PBEsol on HSE06 geometries gives Ca_Al in corundum (Al₂O₃) (charge +2, spin 3/2, about C3 symmetry, nucleus: O with 3 Al at 1.87 to 1.95 Å, 1 O at 2.14 Å and 1 Ca at 2.16 Å, 2.14 Å from the atom with the most spin, mean of 3 alike) (remark: the ground state is unsure) an a_iso(¹⁷O) of -13.4 MHz, a ¹⁷O anisotropic hfi parameter (A∥ − a)/2 of -19.9 MHz, an oxygen-17 quadrupole coupling constant (QCC) of -5.07 MHz and a site spin magnetisation (Voronoi-cell integration) of 0.371 electrons.